First-principles data

At the r2SCAN on r2SCAN+rVV10 geometries level, the adsorbed product of the step O-SiMe2(NMe2)* + iPrOH → O-SiMe2(OiPr)* + HNMe2 (earlier: SiMe2(NMe2)2 binds at O-H and loses NMe2 as HNMe2) on (101)-oriented α-cristobalite SiO2 with a single-silanol surface concentration of 4.9 × 10¹⁴ cm⁻² (adsorbed at a surface density of 0.61 × 10¹⁴ per cm²) (remark: the product may have lower forms) shows an adsorption-induced vacuum level shift ΔE_vac (relative to the surface without adsorbate) of -0.71 eV.